| Compound | System | Functional | Remark | Lowest segregation energy E$_{seg}$,min with respect to the most stable solute site in bulk Cu (negative if bound) [eV] |
|---|---|---|---|---|
| F-decorated Σ5 (310)[001] symmetric tilt GB in face-centred cubic Cu | solute coverage 1.24 atoms/nm² | RPBE | the same calculation in r2SCAN missed its lab check | -0.94 |